First-principles data

| compound | case | theory | remark | result |
|---|---|---|---|---|
| hydrogen at an interstitial site near the junction of orthorhombic-phase HfO2(100) and amorphous SiO2 | 6.4 Å into the amorphous SiO2 from interface 1, bonded to 1 O at charge +1, bonded to 1 Si at charge -1 | hybrid DFT (HSE06) | one site in one model; its depth differs with its charge; this method missed its lab check | Fermi energy, from the orthorhombic HfO2 VBM, at which charge states +1 and -1 are equally stable 4.22 eV; (+1/-1) transition level below the conduction band minimum of orthorhombic HfO2 1.81 eV; thermodynamic transition level ε(+1/-1) relative to the valence band maximum of amorphous SiO2 4.68 eV; thermodynamic transition level (+1/-1), energy below the conduction band minimum of amorphous SiO2 2.79 eV |
| O vacancy close to the o-HfO2(100)/a-Al2O3 heterointerface | 2.8 Å into the orthorhombic HfO2 from interface 2, at a site bonded to 4 Hf | TASK | one site in one model; a metastable level in HSE06; the same calculation in HSE06 missed its lab check | Fermi energy, from the orthorhombic HfO2 VBM, at which charge states +1 and 0 are equally stable 3.32 eV |